Computed values

Q: What does r2SCAN+rVV10 shifted to the HSE06 gap give for RbNpSn2Br8 in #10?
A: The direct absorption edge (α = 1 μm⁻¹) is 2.93 eV, the theoretical E_onset − Eg is 0.23 eV, the direct absorption edge (α = 10 μm⁻¹) is 4.41 eV, the α at 589 nm (direct transitions only) is 0.00 per μm and the photovoltaic efficiency limit of a 0.5 μm film from direct optical transitions is 5.0 %.

Q: What does r2SCAN+rVV10 shifted to the HSE06 gap give for Cs2LaLuS4 in P-3m1?
A: The direct absorption edge (α = 1 μm⁻¹) is 3.49 eV, the theoretical E_onset − Eg is 0.40 eV, the direct absorption edge (α = 10 μm⁻¹) is 3.68 eV, the α at 589 nm (direct transitions only) is 0.00 per μm and the photovoltaic efficiency limit of a 0.5 μm film from direct optical transitions is 1.1 %.

Task: estimate the r2SCAN shifted to the HSE06 gap result for tetragonal tungsten bronze Ba3TiNb4O15.
Answer: direct absorption edge (α = 1 μm⁻¹) 4.47 eV, theoretical E_onset − Eg 0.64 eV, direct absorption edge (α = 10 μm⁻¹) 4.71 eV, α at 589 nm (direct transitions only) 0.00 per μm and photovoltaic efficiency limit of a 0.5 μm film from direct optical transitions 0.0 %

Task: estimate the r2SCAN shifted to the HSE06 gap result for double perovskite strontium magnesium molybdate in #87.
Answer: direct absorption edge (α = 1 μm⁻¹) 3.80 eV, theoretical E_onset − Eg 0.25 eV, direct absorption edge (α = 10 μm⁻¹) 4.16 eV, α at 589 nm (direct transitions only) 0.00 per μm and photovoltaic efficiency limit of a 0.5 μm film from direct optical transitions 0.4 %

Task: estimate the r2SCAN+rVV10 shifted to the HSE06 gap result for C12H10ClF3O3 in #2.
Answer: direct absorption edge (α = 1 μm⁻¹) 3.85 eV, theoretical E_onset − Eg 0.00 eV, direct absorption edge (α = 10 μm⁻¹) 3.97 eV, α at 589 nm (direct transitions only) 0.00 per μm and photovoltaic efficiency limit of a 0.5 μm film from direct optical transitions 0.2 %

Q: What does r2SCAN+U shifted to the HSE06 gap give for Li3MnAl2O6 in P-1?
A: The direct absorption edge (α = 1 μm⁻¹) is 3.70 eV, the theoretical E_onset − Eg is 0.08 eV, the direct absorption edge (α = 10 μm⁻¹) is 3.93 eV, the α at 589 nm (direct transitions only) is 0.00 per μm and the photovoltaic efficiency limit of a 0.5 μm film from direct optical transitions is 0.5 %.

Task: estimate the r2SCAN shifted to the HSE06 gap result for K3Na2NpO6 in C2/m.
Answer: direct absorption edge (α = 1 μm⁻¹) 3.39 eV, theoretical E_onset − Eg 0.09 eV, direct absorption edge (α = 10 μm⁻¹) 4.42 eV, α at 589 nm (direct transitions only) 0.00 per μm and photovoltaic efficiency limit of a 0.5 μm film from direct optical transitions 1.0 %

Task: estimate the r2SCAN shifted to the HSE06 gap result for Cd2GeO4 (cadmium orthogermanate) in #70.
Answer: direct absorption edge (α = 1 μm⁻¹) 3.17 eV, theoretical E_onset − Eg 0.49 eV, direct absorption edge (α = 10 μm⁻¹) 3.99 eV, α at 589 nm (direct transitions only) 0.00 per μm and photovoltaic efficiency limit of a 0.5 μm film from direct optical transitions 2.9 %

Q: What does r2SCAN shifted to the HSE06 gap give for Sr5(PO4)3F (strontium fluorapatite) in #176?
A: The direct absorption edge (α = 1 μm⁻¹) is 8.13 eV, the theoretical E_onset − Eg is 1.00 eV, the direct absorption edge (α = 10 μm⁻¹) is 8.58 eV, the α at 589 nm (direct transitions only) is 0.00 per μm and the photovoltaic efficiency limit of a 0.5 μm film from direct optical transitions is 0.0 %.

Task: estimate the r2SCAN shifted to the HSE06 gap + SOC result for CaPbI4 in #12.
Answer: direct absorption edge (α = 1 μm⁻¹) 2.78 eV, theoretical E_onset − Eg 0.11 eV, direct absorption edge (α = 10 μm⁻¹) 3.11 eV, α at 589 nm (direct transitions only) 0.00 per μm and photovoltaic efficiency limit of a 0.5 μm film from direct optical transitions 7.0 %

Q: What does r2SCAN+U shifted to the HSE06 gap give for TlCdCrF6 in #74?
A: The direct absorption edge (α = 1 μm⁻¹) is 5.70 eV, the theoretical E_onset − Eg is 0.60 eV, the direct absorption edge (α = 10 μm⁻¹) is 6.82 eV, the α at 589 nm (direct transitions only) is 0.00 per μm and the photovoltaic efficiency limit of a 0.5 μm film from direct optical transitions is 0.0 %.

Task: estimate the r2SCAN+rVV10 shifted to the HSE06 gap result for Ag5GaBr8 in I-4m2.
Answer: direct absorption edge (α = 1 μm⁻¹) 3.03 eV, theoretical E_onset − Eg 0.21 eV, direct absorption edge (α = 10 μm⁻¹) 4.10 eV, α at 589 nm (direct transitions only) 0.00 per μm and photovoltaic efficiency limit of a 0.5 μm film from direct optical transitions 3.8 %

Task: estimate the r2SCAN shifted to the HSE06 gap result for Bi3TaO7 in #20.
Answer: direct absorption edge (α = 1 μm⁻¹) 3.71 eV, theoretical E_onset − Eg 0.31 eV, direct absorption edge (α = 10 μm⁻¹) 3.95 eV, α at 589 nm (direct transitions only) 0.00 per μm and photovoltaic efficiency limit of a 0.5 μm film from direct optical transitions 0.6 %

Q: What does r2SCAN shifted to the HSE06 gap give for La3UO6Cl3 in P63/m?
A: The direct absorption edge (α = 1 μm⁻¹) is 3.37 eV, the theoretical E_onset − Eg is 0.23 eV, the direct absorption edge (α = 10 μm⁻¹) is 4.28 eV, the α at 589 nm (direct transitions only) is 0.00 per μm and the photovoltaic efficiency limit of a 0.5 μm film from direct optical transitions is 1.8 %.

Q: What does r2SCAN+rVV10 shifted to the HSE06 gap give for C4H10N14O3 in #2?
A: The direct absorption edge (α = 1 μm⁻¹) is 3.56 eV, the theoretical E_onset − Eg is 0.09 eV, the direct absorption edge (α = 10 μm⁻¹) is 4.55 eV, the α at 589 nm (direct transitions only) is 0.00 per μm and the photovoltaic efficiency limit of a 0.5 μm film from direct optical transitions is 0.9 %.

Task: estimate the r2SCAN shifted to the HSE06 gap result for Ho2Au5F21 in #2 (remark: 4f levels left out).
Answer: direct absorption edge (α = 1 μm⁻¹) 4.19 eV, theoretical E_onset − Eg 0.17 eV, direct absorption edge (α = 10 μm⁻¹) 5.82 eV, α at 589 nm (direct transitions only) 0.00 per μm and photovoltaic efficiency limit of a 0.5 μm film from direct optical transitions 0.0 %

Task: estimate the r2SCAN+rVV10 shifted to the HSE06 gap result for C28H34N8O8S2 in P-1.
Answer: direct absorption edge (α = 1 μm⁻¹) 3.32 eV, theoretical E_onset − Eg 0.02 eV, direct absorption edge (α = 10 μm⁻¹) 3.68 eV, α at 589 nm (direct transitions only) 0.00 per μm and photovoltaic efficiency limit of a 0.5 μm film from direct optical transitions 1.6 %

Q: What does r2SCAN+rVV10 shifted to the HSE06 gap give for CsTcHCl6 in #8?
A: The direct absorption edge (α = 1 μm⁻¹) is 3.29 eV, the theoretical E_onset − Eg is 0.28 eV, the direct absorption edge (α = 10 μm⁻¹) is 3.36 eV, the α at 589 nm (direct transitions only) is 0.00 per μm and the photovoltaic efficiency limit of a 0.5 μm film from direct optical transitions is 2.2 %.

Q: What does r2SCAN+rVV10 shifted to the HSE06 gap give for C12H12Cl3FN4O3S in #1?
A: The direct absorption edge (α = 1 μm⁻¹) is 4.40 eV, the theoretical E_onset − Eg is 0.05 eV, the direct absorption edge (α = 10 μm⁻¹) is 4.45 eV, the α at 589 nm (direct transitions only) is 0.00 per μm and the photovoltaic efficiency limit of a 0.5 μm film from direct optical transitions is 0.0 %.

Task: estimate the r2SCAN shifted to the HSE06 gap result for Li3Mg2RuO6 in #12.
Answer: direct absorption edge (α = 1 μm⁻¹) 3.00 eV, theoretical E_onset − Eg 0.17 eV, direct absorption edge (α = 10 μm⁻¹) 3.20 eV, α at 589 nm (direct transitions only) 0.00 per μm and photovoltaic efficiency limit of a 0.5 μm film from direct optical transitions 4.4 %

Task: estimate the r2SCAN+rVV10 shifted to the HSE06 gap result for C16H24MnN6O10S4 in #2.
Answer: direct absorption edge (α = 1 μm⁻¹) 3.48 eV, theoretical E_onset − Eg 0.01 eV, direct absorption edge (α = 10 μm⁻¹) 4.33 eV, α at 589 nm (direct transitions only) 0.00 per μm and photovoltaic efficiency limit of a 0.5 μm film from direct optical transitions 0.8 %

Task: estimate the r2SCAN shifted to the HSE06 gap result for K2NaPaO4 in P2/m.
Answer: direct absorption edge (α = 1 μm⁻¹) 5.82 eV, theoretical E_onset − Eg 0.78 eV, direct absorption edge (α = 10 μm⁻¹) 6.20 eV, α at 589 nm (direct transitions only) 0.00 per μm and photovoltaic efficiency limit of a 0.5 μm film from direct optical transitions 0.0 %

Q: What does r2SCAN+rVV10 shifted to the HSE06 gap give for Li2PbSnCl6 in #146?
A: The direct absorption edge (α = 1 μm⁻¹) is 4.53 eV, the theoretical E_onset − Eg is 0.12 eV, the direct absorption edge (α = 10 μm⁻¹) is 4.57 eV, the α at 589 nm (direct transitions only) is 0.00 per μm and the photovoltaic efficiency limit of a 0.5 μm film from direct optical transitions is 0.0 %.

Task: estimate the r2SCAN+rVV10 shifted to the HSE06 gap result for Na3Tm2BiTe6 in #12 (remark: 4f levels left out).
Answer: direct absorption edge (α = 1 μm⁻¹) 2.81 eV, theoretical E_onset − Eg 0.21 eV, direct absorption edge (α = 10 μm⁻¹) 2.93 eV, α at 589 nm (direct transitions only) 0.00 per μm and photovoltaic efficiency limit of a 0.5 μm film from direct optical transitions 6.4 %

Q: What does r2SCAN shifted to the HSE06 gap give for CaZrO3 (calcium zirconate) in #167?
A: The direct absorption edge (α = 1 μm⁻¹) is 5.78 eV, the theoretical E_onset − Eg is 0.27 eV, the direct absorption edge (α = 10 μm⁻¹) is 5.99 eV, the α at 589 nm (direct transitions only) is 0.00 per μm and the photovoltaic efficiency limit of a 0.5 μm film from direct optical transitions is 0.0 %.

Task: estimate the r2SCAN shifted to the HSE06 gap + SOC result for Bi(BF4)3 in #176.
Answer: direct absorption edge (α = 1 μm⁻¹) 6.54 eV, theoretical E_onset − Eg 0.21 eV, direct absorption edge (α = 10 μm⁻¹) 6.54 eV, α at 589 nm (direct transitions only) 0.00 per μm and photovoltaic efficiency limit of a 0.5 μm film from direct optical transitions 0.0 %

Q: What does r2SCAN shifted to the HSE06 gap give for CsNaHfF6 in #163?
A: The direct absorption edge (α = 1 μm⁻¹) is 9.28 eV, the theoretical E_onset − Eg is 0.31 eV, the direct absorption edge (α = 10 μm⁻¹) is 9.93 eV, the α at 589 nm (direct transitions only) is 0.00 per μm and the photovoltaic efficiency limit of a 0.5 μm film from direct optical transitions is 0.0 %.

Task: estimate the r2SCAN shifted to the HSE06 gap result for KCdPO4 in Cmcm.
Answer: direct absorption edge (α = 1 μm⁻¹) 5.77 eV, theoretical E_onset − Eg 1.40 eV, direct absorption edge (α = 10 μm⁻¹) 6.40 eV, α at 589 nm (direct transitions only) 0.00 per μm and photovoltaic efficiency limit of a 0.5 μm film from direct optical transitions 0.0 %

Q: What does r2SCAN+rVV10 shifted to the HSE06 gap give for C22H26N4O4 in P-1?
A: The direct absorption edge (α = 1 μm⁻¹) is 5.31 eV, the theoretical E_onset − Eg is 0.09 eV, the direct absorption edge (α = 10 μm⁻¹) is 5.57 eV, the α at 589 nm (direct transitions only) is 0.00 per μm and the photovoltaic efficiency limit of a 0.5 μm film from direct optical transitions is 0.0 %.

Task: estimate the r2SCAN+rVV10 shifted to the HSE06 gap result for Li2ScGaBr6 in R3.
Answer: direct absorption edge (α = 1 μm⁻¹) 3.34 eV, theoretical E_onset − Eg 0.11 eV, direct absorption edge (α = 10 μm⁻¹) 3.36 eV, α at 589 nm (direct transitions only) 0.00 per μm and photovoltaic efficiency limit of a 0.5 μm film from direct optical transitions 1.9 %

Task: estimate the r2SCAN shifted to the HSE06 gap result for Sr2YGaS5 in #36.
Answer: direct absorption edge (α = 1 μm⁻¹) 2.99 eV, theoretical E_onset − Eg 0.14 eV, direct absorption edge (α = 10 μm⁻¹) 4.28 eV, α at 589 nm (direct transitions only) 0.00 per μm and photovoltaic efficiency limit of a 0.5 μm film from direct optical transitions 4.6 %

Q: What does r2SCAN+rVV10 shifted to the HSE06 gap give for ScRhCl6 in #5?
A: The direct absorption edge (α = 1 μm⁻¹) is 3.57 eV, the theoretical E_onset − Eg is 0.16 eV, the direct absorption edge (α = 10 μm⁻¹) is 3.70 eV, the α at 589 nm (direct transitions only) is 0.00 per μm and the photovoltaic efficiency limit of a 0.5 μm film from direct optical transitions is 1.0 %.